Simulation summary

With DFT (r2SCAN), we obtain for MgMnS2 (space group P-4m2) a density of 2.70 g/cm³, an energy above competing phases of 21 meV/atom and a cohesive energy of 4.09 eV/atom.